First-principles data

According to DFT-r2SCAN, Ag5Zn5Ga2 in C2/m has a Drude plasma frequency of 7.02 eV, a Fermi-surface rms average of v<sub>F</sub> of 11.2 ×10⁵ m/s, a λ × ρ<sub>0</sub> of 11.8 ×10⁻¹⁶ Ω m², a min. plasma freq. of 6.14 eV, a max. plasma freq. of 7.80 eV and a figure of merit ρλ along the optimal transport axis of 9.86 ×10⁻¹⁶ Ω m².
According to DFT-r2SCAN, monoclinic Y<sub>4</sub>Co<sub>4</sub>In in C2/m, #12 has a Drude plasma frequency of 1.77 eV, a Fermi-surface rms average of v<sub>F</sub> of 2.12 ×10⁵ m/s, a λ × ρ<sub>0</sub> of 36.2 ×10⁻¹⁶ Ω m², a min. plasma freq. of 1.25 eV, a max. plasma freq. of 2.26 eV and a figure of merit ρλ along the optimal transport axis of 24.8 ×10⁻¹⁶ Ω m².
At the DFT-r2SCAN level, orthorhombic Y<sub>3</sub>Ga<sub>8</sub>Al<sub>3</sub> in Immm, #71 shows a Drude plasma frequency of 4.22 eV, a Fermi-surface rms average of v<sub>F</sub> of 7.24 ×10⁵ m/s, a λ × ρ<sub>0</sub> of 21.5 ×10⁻¹⁶ Ω m², a min. plasma freq. of 3.53 eV, a max. plasma freq. of 4.79 eV and a figure of merit ρλ along the optimal transport axis of 17.4 ×10⁻¹⁶ Ω m².
At the DFT-r2SCAN level, V6Ge2P in P-62m shows a Drude plasma frequency of 1.76 eV, a Fermi-surface rms average of v<sub>F</sub> of 1.57 ×10⁵ m/s, a λ × ρ<sub>0</sub> of 29.1 ×10⁻¹⁶ Ω m², a min. plasma freq. of 1.47 eV, a max. plasma freq. of 2.22 eV and a figure of merit ρλ along the optimal transport axis of 19.6 ×10⁻¹⁶ Ω m².
According to DFT-r2SCAN, NiIr3Zn4 in I4/mmm has a Drude plasma frequency of 6.16 eV, a Fermi-surface rms average of v<sub>F</sub> of 6.36 ×10⁵ m/s, a λ × ρ<sub>0</sub> of 9.22 ×10⁻¹⁶ Ω m², a min. plasma freq. of 5.51 eV, a max. plasma freq. of 6.46 eV and a figure of merit ρλ along the optimal transport axis of 8.38 ×10⁻¹⁶ Ω m².
According to DFT-r2SCAN, tetragonal Hf<sub>6</sub>ZnAl in P4/mmm, #123 has a Drude plasma frequency of 3.22 eV, a Fermi-surface rms average of v<sub>F</sub> of 2.93 ×10⁵ m/s, a λ × ρ<sub>0</sub> of 15.3 ×10⁻¹⁶ Ω m², a min. plasma freq. of 3.18 eV, a max. plasma freq. of 3.28 eV and a figure of merit ρλ along the optimal transport axis of 14.6 ×10⁻¹⁶ Ω m².
At the DFT-r2SCAN level, orthorhombic YPd<sub>4</sub>P<sub>2</sub> in Cmmm, #65 shows a Drude plasma frequency of 4.50 eV, a Fermi-surface rms average of v<sub>F</sub> of 5.83 ×10⁵ m/s, a λ × ρ<sub>0</sub> of 14.8 ×10⁻¹⁶ Ω m², a min. plasma freq. of 4.30 eV, a max. plasma freq. of 4.60 eV and a figure of merit ρλ along the optimal transport axis of 13.5 ×10⁻¹⁶ Ω m².
At the DFT-r2SCAN level, tetragonal Zr<sub>4</sub>PdAs in P4/mcc, #124 shows a Drude plasma frequency of 2.83 eV, a Fermi-surface rms average of v<sub>F</sub> of 2.66 ×10⁵ m/s, a λ × ρ<sub>0</sub> of 18.3 ×10⁻¹⁶ Ω m², a min. plasma freq. of 2.63 eV, a max. plasma freq. of 3.19 eV and a figure of merit ρλ along the optimal transport axis of 17.4 ×10⁻¹⁶ Ω m².
According to DFT-r2SCAN, monoclinic Sr<sub>2</sub>Ca<sub>3</sub>Pt<sub>2</sub> in C2/m, #12 has a Drude plasma frequency of 2.23 eV, a Fermi-surface rms average of v<sub>F</sub> of 4.04 ×10⁵ m/s, a λ × ρ<sub>0</sub> of 42.1 ×10⁻¹⁶ Ω m², a min. plasma freq. of 1.97 eV, a max. plasma freq. of 2.49 eV and a figure of merit ρλ along the optimal transport axis of 35.0 ×10⁻¹⁶ Ω m².
At the DFT-r2SCAN level, Rh2AuIn2 in P4/mbm shows a Drude plasma frequency of 4.32 eV, a Fermi-surface rms average of v<sub>F</sub> of 5.65 ×10⁵ m/s, a λ × ρ<sub>0</sub> of 15.8 ×10⁻¹⁶ Ω m², a min. plasma freq. of 4.23 eV, a max. plasma freq. of 4.50 eV and a figure of merit ρλ along the optimal transport axis of 14.4 ×10⁻¹⁶ Ω m².
According to DFT-r2SCAN, monoclinic Sc<sub>2</sub>Mn<sub>3</sub>Ir in C2/m, #12 has a Drude plasma frequency of 3.34 eV, a Fermi-surface rms average of v<sub>F</sub> of 3.10 ×10⁵ m/s, a λ × ρ<sub>0</sub> of 14.8 ×10⁻¹⁶ Ω m², a min. plasma freq. of 3.16 eV, a max. plasma freq. of 3.60 eV and a figure of merit ρλ along the optimal transport axis of 12.1 ×10⁻¹⁶ Ω m².
At the DFT-r2SCAN level, rhombohedral La<sub>2</sub>Ni<sub>5</sub>Zn<sub>2</sub> in R-3m, #166 shows a Drude plasma frequency of 2.72 eV, a Fermi-surface rms average of v<sub>F</sub> of 3.06 ×10⁵ m/s, a λ × ρ<sub>0</sub> of 21.5 ×10⁻¹⁶ Ω m², a min. plasma freq. of 2.66 eV, a max. plasma freq. of 2.84 eV and a figure of merit ρλ along the optimal transport axis of 20.5 ×10⁻¹⁶ Ω m².